Calculated properties

compound & space group & theory & lowest Drude plasma frequency in any crystal direction [eV] & largest principal value of the plasma frequency tensor [eV] & root-mean-square Fermi speed ⟨v_F²⟩^(1/2) [10⁵ m/s] & ρλ product [10⁻¹⁶ Ω m²] & product of bulk resistivity and mean free path along the most favourable axis [10⁻¹⁶ Ω m²] & resistivity × electron MFP, worst axis [10⁻¹⁶ Ω m²] \\
\hline
Nb2Al & P-3m1 & r2SCAN meta-GGA & 4.49 & 5.48 & 4.96 & 11.5 & 9.1 & 13.1 \\